First-principles data

[VASP (PBEsol)] 10% CdTe-alloyed ZnTe grown at T = 700 °C and anion share 1 with doping levels of 10^16.7 cm⁻³ (Cu) and 10^17.4 cm⁻³ (O): log₁₀ of the free-hole density nh in cm⁻³ = 18.73, acceptor energy level = 0.0621 eV, log10 of the compensating charge concentration in cm⁻³ = 12.38, log10 of the solubility limit in cm⁻³ = 20.27, thermodynamic supersaturation = 0.660 eV
[r²SCAN+U, scaled to measurement] olivine-type LiCdPO₄: Eem(Mn²⁺) from r²SCAN+U = 2.08 eV
[r²SCAN+D4] actinium oxybromide (space group P4/nmm): net magnetic moment μ = 0.00 μB per atom
[r²SCAN+rVV10] Heusler Ru₂TiSn (100): E_vac − EF = 3.57 eV
[r²SCAN] AcNi (space group Cmcm): net magnetic moment μ = 0.00 μB per atom
[RPBE] TmRuSi (001) (space group P4/nmm) (remark: on (001), nearest to Si): E_ads(dissociated N₂, adjacent fragments, RPBE) = -1.85 eV
[r²SCAN] ordered K₂Mg₀.₅Cd₀.₅O₂ (space group C2): net magnetic moment μ = 0.00 μB per atom
[r²SCAN] NaPa₉ (space group C2/m): ΔEf = 0.05 eV atom⁻¹
[r²SCAN+rVV10] AgAuO2 (space group C2/m): calculated Eg = 0.33 eV
[r²SCAN] potarite (PdHg): theoretical density = 14.57 g/cm^3, decomposition energy (negative if stable) = -32 meV per atom, cohesion energy = 2.51 eV atom⁻¹, density of states at the Fermi energy = 0.25 per eV per atom [measured: density 14.88 g/cm³ (potarite)]
[r²SCAN+rVV10] B20 RuGe (110): surface energy per unit area = 2.12 J/m²
[r²SCAN+rVV10] TiCl₂F₂ (space group I4/mmm): ΔEf = -2.74 eV atom⁻¹